First-principles data

compound & space group & functional & result \\
\hline
hexagonal Ho1 Pd1 Zn1 & P-62m & r2SCAN & average volume of holmium atoms by Bader partitioning 16.3 Å^3; average volume of palladium atoms by Bader partitioning 23.6 Å^3; average volume of zinc atoms by Bader partitioning 17.3 Å^3 \\
monoclinic Cl2 F2 Ni1 Tl2 & C2/m & r2SCAN+U+rVV10 shifted to the HSE06 gap & index of refraction at 589 nm almost perpendicular to the ab-plane 2.01; refractive index at 589 nm in a direction 6° from the a axis 2.02; refractive index at 589 nm for light polarized along b 2.08 \\
Y2CuSi3 & Imm2 & r2SCAN & absorption cross section per unit volume of a small sphere in water from 400 to 700 nm 15 μm²/μm³; absorption cross section per unit volume of a small sphere in water from 700 to 1350 nm 5.3 μm²/μm³ \\
hexagonal Ca1 Ga6 Y2 & P6/mmm & r2SCAN & wavelength of the reflectance dip 440 nm; reflectance at the local minimum of the reflection spectrum 38 % \\